We ran r²SCAN+U on IrMnZnO₆ [#163] (T = 600 K) and found that its lattice thermal conductivity (κ_l) along [100] is 4.8 W/m-K, its phonon thermal conductivity along b is 4.8 W/m-K and its κ_ph ∥ c is 2.6 W/m-K.
When AlCdCuS₃ [#8] (T = 300 K) is calculated with r2SCAN, the lattice thermal conductivity (κ_l) along [100] is 4.9 W/m-K, the phonon thermal conductivity along b is 6.9 W/m-K and the κ_ph ∥ c is 5.0 W/m-K.